Simulation summary

Within PBEsol, MgCd$_2$ZnS$_4$ (P3m1, trigonal) is found to have an electron effective mass of 0.16 m0.

Within PBE, a (111)-cut slab of LiZn (thickness ≈ 11 Å, Au substituted for the outermost Li) is found to have an average nearest-neighbor distance of 2.542 Å, a distance between the outermost atomic planes of 8.863 Å and a distance from a substituted site to the nearest host atom in the film of 2.457 Å.

The (010) facet of CdZn$_2$SSe$_2$ (Cm, monoclinic) (film 8.1 angstroms in thickness) was studied in PBE, where its calculated electronic band gap equals 1.75 eV.

In experiments on AlAs (F-43m), the ionisation energy is 6 eV. The (110) facet of zincblende aluminum arsenide (F$\bar{4}$3m, cubic) (film 6.0 angstroms in thickness) was studied in PBE+D3, where its VBM depth below vacuum equals 5.34 eV.

Within r²SCAN, a Pd$_{Ag}$ center (next to 12 Ag) in Ag$_3$Cu$_2$In (P$\bar{6}$m2, hexagonal) (1 out of 12) is found to have a unit cell dimension a of 2.918 Å, a lattice parameter c of 13.28 Å, a doped-site bond distance d$_{avg}$, averaged over the 12 nearest neighbours of 2.900 Å and a relative variation of the volume per atom of -0.839 %.

As measured, MoO3 (Pnma) has an ionisation energy of 9.5 eV. A 2D sheet of alpha-molybdenum trioxide (Pnma, orthorhombic) (2 layers thick) was studied in r2SCAN+rVV10, where its VBM depth below vacuum equals 8.83 eV.

ordered ZrS$_{1.5}$Te$_{0.5}$ (P3m1, trigonal) was studied in PBE+D3(BJ) (remark: doubtful), where its electronic DOS in a window of about ±0.4 eV centered on the Fermi energy equals 0.209 states/eV per atom.

Within PBEsol, the (100) facet of HfNiSi$_2$ (Pmn2$_1$, orthorhombic) (film 7.7 angstroms in thickness) (remark: doubtful: it includes the strain energy of another functional's geometry) is found to have a γ$_{surf}$ of 1.72 J m⁻².